compound, functional, remark, κ at 300 K in the Allen-Feldman model [W m⁻¹ K⁻¹], thermal diffusivity a (T = 300 K) [mm²/s]
amorphous 65.4SiO2-15.1B2O3-10.7P2O5-8.8ZnO (mol%), r2SCAN+rVV10, a learned potential made the glass; this method failed its lab check; its conductivities tend to be low, 0.727, 0.427
amorphous Ge9Se81S10, r2SCAN+rVV10, a learned potential made the glass; this method failed its lab check; its conductivities tend to be low, 0.128, 0.100
a-Ge8S65Te27, r2SCAN+rVV10, a learned potential made the glass; this method failed its lab check; its conductivities tend to be low, 0.139, 0.109
amorphous 67In2O3-33Ga2O3 (mol%), r2SCAN+rVV10, a learned potential made the glass; this method failed its lab check; its conductivities tend to be low, 0.757, 0.304
a-Ge25Se48Te27, r2SCAN+rVV10, a learned potential made the glass; this method failed its lab check; its conductivities tend to be low, 0.121, 0.101
a-Ge39Te61, r2SCAN+rVV10, a learned potential made the glass; this method failed its lab check; its conductivities tend to be low, 0.155, 0.123
amorphous 50SnO2-30SiO2-20GeO2 (mol%), r2SCAN+rVV10, a learned potential made the glass; this method failed its lab check; its conductivities tend to be low, 0.612, 0.285
a-Si30Te50Se20, r2SCAN+rVV10, a learned potential made the glass; this method failed its lab check; its conductivities tend to be low, 0.120, 0.109